Calculations on CsNdS2 (space group P6_3/mmc, #194) (ε_biax = +3% in the (0001) plane) with PBEsol yield a (0001) out-of-plane strain of -2.006 %.
With r²SCAN, we obtain for La3CuSnSe7 (space group P6_3, #173) (ε_biax = -2.4% in the (0001) plane) a (0001) out-of-plane strain of 4.660 %.
With r2SCAN+D3(BJ), we obtain for Bi3InS6 (space group R3m) (+3% biaxial strain in the (0001) plane) a (0001) out-of-plane strain of -3.152 %.
Calculations on ordered Mg0.25Hg0.75Se0.25Te0.75 (space group R3m, #160) (ε_biax = -0.8% in the (0001) plane) with r²SCAN yield a (0001) out-of-plane strain of 0.677 %.
With r²SCAN, we obtain for ε-TiO (ε_biax = +1.5% in the (0001) plane) a (0001) out-of-plane strain of -0.954 %.
With r²SCAN, we obtain for ordered Mg0.4Hg0.6Se0.6Te0.4 (space group R3m, #160) (ε_biax = +3% in the (0001) plane) a (0001) out-of-plane strain of -2.437 %.
With r²SCAN, we obtain for ordered SnSe0.5S1.5 (space group R-3m, #166) (ε_biax = -1.2% in the (0001) plane) a (0001) out-of-plane strain of 0.508 %.
With r²SCAN, we obtain for InGa2P3 (space group P3m1, #156) (ε_biax = +1.6% in the (0001) plane) a (0001) out-of-plane strain of -0.764 %.
Calculations on AcKSe2 (space group R-3m, #166) (ε_biax = -3% in the (0001) plane) with r²SCAN yield a (0001) out-of-plane strain of 2.527 %.
With r²SCAN, we obtain for HfMoSi2C4 (space group P3m1) (-1% biaxial strain in the (0001) plane) a (0001) out-of-plane strain of 0.548 %.
Calculations on MnCo4Ga3 (space group R-3m, #166) (ε_biax = -1.2% in the (0001) plane) with r²SCAN yield a (0001) out-of-plane strain of 0.732 %.
With r2SCAN+D3(BJ), we obtain for PtS2 (space group P6_3mc, #186) (ε_biax = +0.8% in the (0001) plane) a (0001) out-of-plane strain of -0.983 %.
With r²SCAN, we obtain for ordered Mg0.5Cd0.5S (space group R3m, #160) (ε_biax = -0.75% in the (0001) plane) a (0001) out-of-plane strain of 0.633 %.
With r²SCAN, we obtain for Al3AsSb2 (space group P3m1, #156) (ε_biax = -0.8% in the (0001) plane) a (0001) out-of-plane strain of 0.406 %.
With r²SCAN, we obtain for Pt2Au3 (space group R-3m) (-1% biaxial strain in the (0001) plane) a (0001) out-of-plane strain of 1.164 %.
With r²SCAN, we obtain for CoCN2 (space group P63/mmc) (-2% biaxial strain in the (0001) plane) a (0001) out-of-plane strain of 0.969 %.